Computed values

Compound & Symmetry & System & Functional & Computed smallest direct gap [eV] \\
\hline
BaSrH3I & C2/m & on the lattice of BaSrH3Br & hybrid DFT (HSE06) & 3.062 \\